First-principles data

## β-MnTe2O5
r2SCAN+U results
maximum spin moment within an atomic sphere: 4.25 Bohr magnetons
mean spin splitting ⟨ΔE_s⟩ of the filled bands (topmost 1 eV): 0.040 eV
average spin splitting within 1 eV above the conduction band minimum: 0.023 eV
energy difference E_non-AM − E_AM between the most stable non-altermagnetic and altermagnetic orders: 0.2 meV per magnetic atom